Calculated properties

aqueous [CrF(OH)2(H2O)3], octahedral, quartet | B3LYP-D4/C-PCM with no outer waters | bond length from Cr to F: 1.908 Å | shortest bond length from Cr to hydroxide: 1.898 Å | longest bond length from Cr to hydroxide: 1.916 Å | shortest bond length from Cr to water: 2.075 Å | longest bond length from Cr to water: 2.130 Å